DFT results

L10 PdPt [P4/mmm]
functional: r2SCAN
remark: doubtful
DOS within ~0.4 eV of EF: 1.504 states/eV per atom
energy relative to the R-3m ordering: 8.271 meV/atom

SnVTe4 [P2/m]
functional: LDA
DOS within ~0.4 eV of EF: 0.720 states/eV per atom
largest atomic spin magnetic moment: 0.001 μ_B

ordered PtS0.5Se1.5 [P2/m], uniaxial ε_[010] = -4.5%, ε⊥ = 0
functional: optB88-vdW
remark: doubtful: the average over energy may be far from the value at the Fermi level itself, and can even change the other way
DOS within ~0.4 eV of EF: 0.238 states/eV per atom

NaSbSTe [Pmm2]
functional: RPBE
DOS within ~0.4 eV of EF: 0.214 states/eV per atom

Ti2TaHfO8 [Pmmm], under biaxial strain of +1% in the (001) plane
functional: PBEsol
DOS within ~0.4 eV of EF: 0.448 states/eV per atom
spin polarization near EF: 29.29 %
largest atomic spin magnetic moment: 0.383 μ_B
strain energy: 3.683 meV/atom
average in-plane stress (tensile positive): 5.475 GPa

NbVO4 [I-4m2], ferromagnetic
functional: PBEsol
DOS within ~0.4 eV of EF: 0.527 states/eV per atom
spin polarization near EF: 86.45 %
largest atomic spin magnetic moment: 1.330 μ_B

CuSn2O3 [Cmm2]
functional: PBEsol+D3(BJ)
DOS within ~0.4 eV of EF: 0.256 states/eV per atom

Ni2CoRuSi8 [R-3m], under biaxial strain of +2.4% in the (11-20) plane
functional: PBE
DOS within ~0.4 eV of EF: 0.299 states/eV per atom
strain energy: 10.45 meV/atom
average in-plane stress (tensile positive): 4.830 GPa

VO2(B) [C2/m], [010]–[100] shear strain: +2.25%
functional: LDA
DOS within ~0.4 eV of EF: 0.461 states/eV per atom
spin polarization near EF: 76.98 %
largest atomic spin magnetic moment: 1.124 μ_B

Nb3AsP2 [Cm]
functional: PBE
DOS within ~0.4 eV of EF: 0.279 states/eV per atom

Zr3CN2 [P-3m1]
functional: WC
DOS within ~0.4 eV of EF: 0.299 states/eV per atom

NiFe3Na3O8 [R-3m], under biaxial strain of +0.8% in the (0001) plane
functional: PBEsol
remark: doubtful
DOS within ~0.4 eV of EF: 0.557 states/eV per atom
spin polarization near EF: -94.16 %
largest atomic spin magnetic moment: 1.191 μ_B
strain energy: 1.243 meV/atom
average in-plane stress (tensile positive): 2.471 GPa